According to DFT-r2SCAN, a MnTe2(100) slab (Fd-3m) has a specific surface energy of 0.34 J/m^2.
At the r2SCAN+rVV10 level, the (0001) surface of MnS2 (R-3m) shows a specific surface energy of 0.16 J/m^2.